{"compound": "A15 Mo3Ge", "space_group": "Pm-3n", "method": "PET-MAD-S 1.6 (machine-learned potential)", "V/N [Å3/atom]": 15.1}
{"compound": "U2SbAsSe2", "space_group": "P21/m", "system": "SL with (m, n) = (2, 2)", "method": "BEEF-vdW", "remark": "doubtful: it includes the strain energy of another functional's geometry", "heat of formation [eV per atom]": -0.93}